First-principles data

Q: What does rev-vdW-DF2 give for BiSbTe3 (space group R3m)?
A: The computed excess of a free layer's least direct gap over its band gap is 0.26 eV, the depth of a free layer's highest filled level below the vacuum's is 5.32 eV, the step in the vacuum level across a free layer is 0.05 eV, the computed excess of a free layer's band gap over the crystal's is 0.60 eV and the net moment of a free layer is 0 μB per nm².

Task: estimate the vdW-DF-cx result for PtTe2 (space group P-3m1).
Answer: computed excess of a free layer's least direct gap over its band gap 0.48 eV, depth of a free layer's highest filled level below the vacuum's 4.79 eV, step in the vacuum level across a free layer 0.00 eV, computed excess of a free layer's band gap over the crystal's 0.64 eV and net moment of a free layer 0 μB per nm²